{"formula": "CdNi2TeO6", "sg": "R3", "xc": "r2SCAN+U", "mean Cd Bader volume [Å^3]": 13.8, "mean Ni Bader volume [Å^3]": 9.1, "mean Te Bader volume [Å^3]": 8.9, "mean O Bader volume [Å^3]": 12.0}
{"formula": "Ba2Au17", "sg": "R-3m", "xc": "DFT (r2SCAN)", "mean Ba Bader volume [Å^3]": 24.1, "mean Au Bader volume [Å^3]": 20.0}